Compound; Symmetry; Functional; Remark; Energy of mixing ΔE_mix (reference states: AlSb and BSb, both in space group P42/mnm) [meV atom⁻¹]
orthorhombic AlB7Sb8; Imm2, no. 44; PBEsol; -; 101.9
tetragonal AlBSb2; I-42d, no. 122; LAK; doubtful: it includes the strain energy of another functional's geometry; 190.9